bare (100) face of W, one impact of a neutral 25 eV He atom, projectile launched perpendicular to the surface, aimed to miss top-layer tungsten by 0.55 Å and tungsten 1.5 Å deep by 1.49 Å, 0 K substrate, depths taken from the highest host atom, negative above it by r2SCAN molecular dynamics (remark: one trajectory, not a mean) → distance from the projectile to its nearest atom (at 0.4 fs) 3.52 Å, distance from the projectile to its nearest atom (at 2.2 fs) 2.88 Å, distance from the projectile to its nearest atom (at 4.1 fs) 2.24 Å, distance from the projectile to its nearest atom (at 6 fs) 1.62 Å, distance from the projectile to its nearest atom (at 8.5 fs) 1.04 Å, distance from the projectile to its nearest atom (at 11.1 fs) 1.55 Å
Si(111):H (one H per top Si atom) after exchange of 5.2 H per nm² for Br, one impact of a neutral 25 eV Ar atom, perpendicular incidence, target point 0.1 Å from the highest Si, line 0.11 Å from H lying 1.5 Å above the top and 0.10 Å from Si lying at the top, substrate at 0 K, depth zero at the host's highest atom and negative above it by r2SCAN molecular dynamics (remark: one trajectory, not a mean) → distance from the projectile to its nearest atom (at 35.3 fs) 1.94 Å, distance from the projectile to its nearest atom (at 47.2 fs) 2.06 Å, distance from the projectile to its nearest atom (at 154.3 fs) 2.54 Å, distance from the projectile to its nearest atom (at 260.7 fs) 2.96 Å, distance from the projectile to its nearest atom (at 300.9 fs) 3.44 Å, distance from the projectile to its nearest atom (at 357 fs) 4.16 Å